Calculated properties

Crystal  Space group  Theory  Result
ZnRuNi2  #123  DFT (r2SCAN)  reflectance (450 nm) 67 %; reflectance (550 nm) 68 %; reflectance (633 nm) 66 %; reflectance (650 nm) 66 %
GaY8Ge5  #82  DFT (r2SCAN)  mean Bader charge (Y) 1.59 e; mean Bader charge (Ga) -2.04 e; mean Bader charge (Ge) -2.14 e
RuK3Br6  #14  r2SCAN+rVV10  energy of formation -1.32 eV/atom
C13H15ClN2O  #4  r2SCAN+rVV10  calculated band gap 2.75 eV
InAg2YO4  #164  DFT (r2SCAN)  nearest neighbours (Ag–O) 2.06 Å; nearest neighbours (In–O) 2.21 Å; nearest neighbours (Y–O) 2.25 Å
BeCd3S4  #215  DFT (r2SCAN)  bulk modulus 68 GPa
SnCuTi  #186  DFT (r2SCAN)  mean Bader charge (Ti) 1.17 e; mean Bader charge (Cu) -0.56 e; mean Bader charge (Sn) -0.60 e
RuNb11  #71  DFT (r2SCAN)  interband ε2 (0.5 eV) 100; interband ε2 (0.75 eV) 43; interband ε2 (1 eV) 29; interband ε2 (1.25 eV) 26; interband ε2 (1.5 eV) 27; interband ε2 (2 eV) 26
ordered LaIn1.5Al0.5  #69  DFT (r2SCAN)  colour CIELAB (L*) 79; colour CIELAB (a*) 3; colour CIELAB (b*) 7; colour CIELAB (C*) 7
C3H6N6O  #14  hybrid DFT (HSE06)  calculated least direct gap 4.39 eV; calculated band gap with spin-orbit coupling 4.35 eV
TiNb3S6  P6322  hybrid DFT (HSE06)  calculated band gap 0.25 eV
ordered In0.5Ga0.5F3  #163  r2SCAN shifted to the HSE06 gap  refractive index at long wavelengths 1.48; electronic permittivity 2.18; refractive index at 589 nm 1.49; birefringence at long wavelengths 0.005; birefringence at 589 nm 0.005; Abbe number 85
Zn6Au5Ir  #12  DFT (r2SCAN)  colour CIELAB (L*) 84; colour CIELAB (a*) 3; colour CIELAB (b*) 7; colour CIELAB (C*) 8
C17H18ClNO  #2  r2SCAN + spin-orbit coupling  valence spin splitting 0.00 meV; valence spin splitting coefficient α 0.00 eV Å; conduction spin splitting 0.00 meV; conduction spin splitting coefficient α 0.00 eV Å
Mn4GeS8  #166  DFT (r2SCAN)  band centre from the Fermi level (filled shells, S 3p) -3.71 eV
Zn2NCl  I-42d  DFT (r2SCAN)  electron mass (in the ab plane) 0.25 m_e; electron mass (along c) 0.28 m_e
Li4SBr2  #91  DFT (r2SCAN)  nearest neighbours (Li–S) 2.33 Å; nearest neighbours (Li–Br) 2.60 Å
Pb3SrSe4  #139  r2SCAN+rVV10  electron density of states mass 0.33 m_e; effective density of conduction states at 300 K 4.8e+18 per cm³; distance to the next conduction band 0.06 eV; hole mass 0.17 m_e; hole density of states mass 0.25 m_e; effective density of valence states at 300 K 3.1e+18 per cm³
PtPdNi2  #47  DFT (r2SCAN)  quadrupole coupling size (Pd) 26.6 MHz; highest NQR line (Pd) 7.48 MHz
EuTeO3I  #14  r2SCAN+rVV10  nearest neighbours (Te–O) 1.88 Å; nearest neighbours (Eu–O) 2.35 Å; nearest neighbours (Eu–I) 3.25 Å
MgEr2  #139  DFT (r2SCAN)  bulk modulus 44 GPa
SnHfFe2O6  #1  r2SCAN+U  volume 11.7 Å³/atom
AuHf6Sb2  #189  DFT (r2SCAN)  volume 21.4 Å³/atom
In2K3RbI6  #12  r2SCAN+rVV10  volume 43.5 Å³/atom